## TiTaC<sub>2</sub> [R3m, no. 160]
DFT-PBE results
average DOS within approximately ±0.2 eV of the Fermi level: 0.358 states/eV per atom
mean Fermi velocity ⟨v<sub>F</sub>⟩: 4.838 10⁵ m/s

## Ir<sub>4</sub>GeSi<sub>3</sub> [Pm, no. 6]
DFT-PBE results
ΔH<sub>f</sub>: -0.58 eV atom⁻¹

## MgSiAs2 [Pna21]
MACE-MPA-0 (machine-learned potential) results
bulk modulus B: 66 GPa

## InGaAsP [Pmm2, no. 25]
DFT-PBE results
theoretical density: 4.819 g/cm³
avg. NN distance r<sub>NN</sub>: 2.486 Å
lattice parameter a: 4.110 Å
lattice constant b: 4.138 Å
lattice constant c: 5.885 Å
P-site bond length averaged over the 4 nearest neighbours: 2.505 Å

## CuZr [Cmcm, no. 63]
DFT-PBEsol results
average DOS within approximately ±0.2 eV of the Fermi level: 0.926 states/eV per atom
mean Fermi velocity ⟨v<sub>F</sub>⟩: 2.442 10⁵ m/s

## InCuSn2 [P-6m2]
DFT-PBE results
theoretical density: 7.074 g/cm³
avg. NN distance r<sub>NN</sub>: 2.783 Å
lattice parameter a: 4.350 Å
lattice constant c: 11.91 Å
In-site bond length averaged over the 8 nearest neighbours: 3.130 Å

## Cs<sub>3</sub>SbAsBr<sub>9</sub> [P3m1, no. 156], on the lattice of Cs3SbAsI9
TPSS results
theoretical energy gap: 2.47 eV

## Y<sub>2</sub>ScAlN<sub>4</sub> [R3m, no. 160]
DFT-PBE results
remark: doubtful: it includes the strain energy of another functional's geometry
ΔH<sub>f</sub>: -1.54 eV atom⁻¹